the gas-phase dissociation Mo(NtBu)2(NMe2)⁻ → Mo(NtBu)(NMe2)⁻ + NtBu was studied in ωB97M-V//ωB97X-D3(BJ) (remark: not checked against measurements), where its dissociation energy at 0 K equals 5.07 eV. Within HSE06, O-site vacancy in 1:2 In:Zn amorphous oxide (cation atomic ratio) (156-atom sample no. 5, Fermi level at the conduction band minimum, against ½O2) (remark: a learned potential made the glass; not checked against measurements; the highest saddle's energy is only estimated) is found to have a lowest formation energy plus long-range migration barrier (charge +2) of 3.06 eV.